Simulation summary

Calculations on a monoclinic Y6AuAg5(001) slab (space group P2/m) (15.2 Å thin film) with PBEsol yield a work function of 3.38 eV.
Calculations on a neutral Zr-on-Br antisite defect (Zr(Br)) in hexagonal ordered ZrBr1.5Cl1.5 (space group P-62m) (24-atom simulation cell) with rVV10 yield a density of states within about 0.4 eV of the Fermi level of 0.500 states/eV per atom.
With r2SCAN+SOC, we obtain for a neutral Sc self-interstitial (Sc(i)) in monoclinic LaY2ScP4 (space group P2/m) (32-atom simulation cell, with respect to the elemental phases) a formation energy of 1.73 eV.
Calculations on a rhombohedral Ti2CAs(11-20) slab (space group R-3m) (9.5 Å thin film) with PBEsol yield a work function of 4.27 eV.
With EAM (force field), we obtain for tetragonal TaW4Mo5 (space group P4/mmm) a bulk modulus of 280 GPa.
Calculations on a hexagonal CsZnAs(11-20) slab (space group P-6m2) (8.4 Å thin film) with HISS+SOC yield an electron affinity of 1.76 eV.
Calculations on 3R-silver indium oxide with OFR2 (remark: doubtful) yield a hole mass (harmonic mean over directions) of 1.242 m_e.
Calculations on a (11-20)-oriented surface of trigonal LaLuO3 (lanthanum lutetium oxide) (space group P3m1) (7.5 Å thin film) with AM05 yield an ionization energy of 3.90 eV.
With vdW-DF3-opt2, we obtain for a tetragonal MgY2Ga2(100) slab (space group P4/mbm) (11.0 Å thin film) (remark: doubtful: it includes the strain energy of another functional's geometry) a surface energy of 1.46 J/m².
Calculations on LaScHfPt2 (space group F222) with HSE06 yield a calculated band gap of 0.00 eV.
Calculations on a trigonal Pt2NiCu9(0001) slab (space group P-3m1) (12.5 Å thin film) with LDA yield a calculated band gap of 0.00 eV.
With LDA, we obtain for a rhombohedral Ti3Nb2Al2(0001) slab (space group R-3m) (13.3 Å thin film) a density of states within about 0.2 eV of the Fermi level of 1.187 states/eV per atom.
With HSE06, we obtain for a monoclinic Ga3NPSb(010) slab (space group Cm) (7.5 Å thin film) a calculated smallest direct gap of 2.005 eV.
With LDA, we obtain for rhombohedral Ti4MnSe8 (space group R-3m) (remark: doubtful) a density of states within about 0.4 eV of the Fermi level of 0.578 states/eV per atom and a spin polarisation near the Fermi level of -1.12 %.
Calculations on a (010) film of TaPt2Si3 (about 9 Å thick, orientation given in the ordered crystal's axes, with hafnium in place of the outermost tantalum) with HSE06 yield a work function of 3.85 eV.
Calculations on the (100) surface of Sr2HfS4 (space group Pbam) (7.3 Å film) with HSE12s+SOC yield an electron affinity of 3.25 eV.